| crystal | symmetry | system | theory | remark | result |
|---|---|---|---|---|---|
| lead diselenide | Pa3̄ | - | HISS | - | calculated widest band gap in the vicinity of the Fermi level 1.171 eV; calculated E_LUMO − E_HOMO 1.171 eV |
| Al₂Ru₃CoNb₄ | C2 | - | PET-OMat-S (machine-learned potential) | doubtful: the cell and its end members may not have kept one structure | formation energy referenced to the Immm phases of Nb₂Co₂Al and Nb₂Ru₂Al 7.310 meV atom⁻¹ |
| Nb₂TiGe₆ | C222 | neutral vacant Ge site (next to 5 Ge, 2 Nb and 3 Ti), 36-atom simulation cell | HSE06 hybrid DFT | - | near-Fermi-level density of states (DOS, window half-width ≈ 0.4 eV) 0.302 states/eV per atom |
| AuCu5 | Cmmm | neutral Cu vacancy (site 1 of 3), 36-atom cell, Au-rich | DFT (PBEsol) | - | formation energy 0.8 eV |
| InVNbC | P3̄m1 | Ga dopant on an In site, dopant: Ga, 25% | r2SCAN meta-GGA | - | cell length a 3.102 angstrom; c lattice constant 13.68 angstrom; average of the 12 shortest interatomic distances from the doping site 2.934 angstrom; change in cell volume per atom -2.700 % |
| MnLi₂TeO₆ | C2 | - | DFT (PBEsol) | - | E_form -1.6 eV/atom |
| Al₂Co₃Nb | P4/mmm | (101)-oriented surface, thickness t = 10.6 Å | v2-sregTM | - | vacuum work function 4.2 eV |
| SnSb₃ | R3̄m | (0001)-oriented surface, thickness t = 11.0 Å | PET-MAD-S 1.6 (machine-learned potential) | - | surface energy per unit area 0.3 J/m² |
| Rh₆SrGe₃Si | P6̄m2 | neutral vacant Rh site (5-fold site), 33-atom simulation cell | DFT (PBEsol) | - | near-Fermi-level density of states (DOS, window half-width ≈ 0.4 eV) 0.397 states/eV per atom |
| MnFe3PtPd | Pmm2 | (110) surface, 8.5 Å film | HSE06 hybrid DFT | - | vacuum work function 4.5 eV |
| RhLaBa₂O₆ | Fm3̄m | (110)-oriented surface, thickness t = 12.0 Å | r2SCAN meta-GGA | - | ⟨dNN⟩ 2.150 angstrom; slab thickness d between the centres of the outermost atoms 11.25 angstrom; smallest interatomic separation 1.837 angstrom |
| IrNi₂MgO₆ | R3 | - | r2SCAN meta-GGA | doubtful | cell length a 5.025 angstrom; c lattice constant 13.62 angstrom |
| CuAgHf₂ | P4mm | Zn dopant on an Ag site, on 1 of 8 sublattice sites | DFT-LDA | - | near-Fermi-level density of states (DOS, window half-width ≈ 0.4 eV) 0.519 states/eV per atom |
| PtPd8As2 | C2/m | - | r2SCAN meta-GGA | - | E_form -0.2 eV/atom |
| GaPd₂Ba | Pmmn | (100)-oriented surface, thickness t = 8.7 Å | r2SCAN+SOC | - | near-Fermi-level density of states (DOS, window half-width ≈ 0.2 eV) 0.392 states/eV per atom |
| Ni₄ZrP₂ | P4₂/mnm | (001)-oriented surface, thickness t = 3.5 Å | DFT (PBEsol) | - | vacuum work function 4.6 eV |
| Sn₂HfGeO₈ | Cmmm | - | optB86b-vdW | - | CBM effective mass 0.28 m0 |
| Cd2SSe | R3m | neutral Cd vacancy (site 2 of 8), 48-atom cell | r2SCAN+D3(BJ)-ATM | doubtful | total spin magnetic moment of the cell 0.230 Bohr magnetons; largest atomic spin magnetic moment 0.078 Bohr magnetons |
| Zn₂CdMg₃S₆ | R3m | neutral vacant Zn site (site 1 of 2), vs. pure elements, 48 atoms/cell | PET-OMat-S (machine-learned potential) | - | formation energy 3.8 eV |
| Y3Ge2Si2 | C2/m | (001) surface, 20.0 Å film | HSE06 hybrid DFT | - | calculated Eg 0.0 eV |
| AuMgBa₂ | P4/mmm | - | DFT (PBEsol) | - | frequency of the lowest Γ-point optical mode (negative values denote imaginary frequencies) 51.13 cm^-1 |
| Ir₇W | Fm3̄m | neutral vacant Ir site (next to 10 Ir and 2 W), 32-atom simulation cell | DFT (PBEsol) | - | near-Fermi-level density of states (DOS, window half-width ≈ 0.4 eV) 0.764 states/eV per atom |
| Al₅Co₃Ru₂ | P4/mmm | neutral Ru antisite on the Co site (14-fold site), 40-atom simulation cell | r2SCAN meta-GGA | doubtful | near-Fermi-level density of states (DOS, window half-width ≈ 0.4 eV) 0.451 states/eV per atom |
| TlKTeSe₄ | Cm | - | HSE06 hybrid DFT | - | calculated widest band gap in the vicinity of the Fermi level 1.317 eV; calculated E_LUMO − E_HOMO 1.317 eV |
| potassium trifluoromanganate | Pnma | O dopant on a F site (3-fold site), dopant: O, 4.17% | optB88-vdW | not the ground state | total spin magnetic moment of the cell 39 Bohr magnetons; largest atomic spin magnetic moment 4.572 Bohr magnetons |
| AlInAg₆ | R3̄ | (112̄0)-oriented surface, thickness t = 3.8 Å | HSE06 hybrid DFT | - | vacuum work function 4.3 eV |
| WV₆Ge | Pm3̄ | neutral W antisite on the vanadium site, vs. pure elements, 32 atoms/cell | HSE06 hybrid DFT | doubtful: it includes the strain energy of another functional's geometry | formation energy 0.3 eV |
| In₂Ni₂Mg₃ | R3̄m | - | r2SCAN meta-GGA | - | E_form -0.2 eV/atom |
| CoV₈ | I4/mmm | - | DFT (PBEsol) | - | bulk modulus B 209 GPa |
| SnScSr | P4/nmm | (100)-oriented surface, thickness t = 9.5 Å | r2SCAN meta-GGA | doubtful: the gap is so narrow that the bands may be crossed or inverted | calculated lowest direct bandgap 0.083 eV |
| CdCu₂SiS₄ | Pmn2₁ | Te dopant on a S site (site 2 of 3), on 1 of 16 sublattice sites | vdW-DF3-opt2 | doubtful: it includes the strain energy of another functional's geometry | energy of substitution 1.5 eV |
| Zn₃HgCdTe₅ | Cm | - | HLE16 | - | directional harmonic mean hole mass ⟨1/mh*⟩⁻¹ 0.305 m0 |